DFT results

## Fe$_{3}$V$_{2}$W(PO$_{4}$)$_{6}$ in R3
r2SCAN+U shifted to the HSE06 gap results
absorption coefficient at 589 nm from direct transitions: 6.8 per μm

## Sr$_{3}$EuIrO$_{6}$ in R$\bar{3}$c
r2SCAN shifted to the HSE06 gap results
absorption coefficient at 589 nm from direct transitions: 3.2 per μm